| formula | space group | method | formation energy [eV per atom] |
|---|---|---|---|
| C<sub>6</sub>H<sub>5</sub>IO | P2<sub>1</sub>2<sub>1</sub>2<sub>1</sub>, #19 | r²SCAN+rVV10 | -0.1 |